Simulation summary

Ta-site Re in amorphous Ir45Ta55, averaged over sites by r²SCAN (remark: this method missed its lab check; a learned potential made the glass; only 2 sites gave a value; sites were chosen for an easy hop of the host's atom) → activation energy of the vacancy hop relative to Ta's own (barrier difference less binding) 1.36 eV
B on Ta's site in amorphous TaB2, mean over sites by r²SCAN (remark: not checked against measurements; a learned potential made the glass; some hops differ from the host atom's; only 2 sites gave a value; sites were chosen for an easy hop of the host's atom) → activation energy of the vacancy hop relative to Ta's own (barrier difference less binding) -1.93 eV
Ta-site P in amorphous Cu50Ta50, averaged over sites by RPBE on r2SCAN geometries (remark: the same calculation in r2SCAN missed its lab check; a learned potential made the glass; some hops differ from the host atom's; only 1 site gave a value; sites were chosen for an easy hop of the host's atom) → activation energy of the vacancy hop relative to Ta's own (barrier difference less binding) 0.50 eV